First-principles data

iPrOH adsorbed on Si(111), with one H on each top Si atom, adsorbed as the whole molecule, 0.87 per square nanometre | r2SCAN+rVV10 | shortest adsorbate-surface H···H contact (non-bonded): 2.27 Å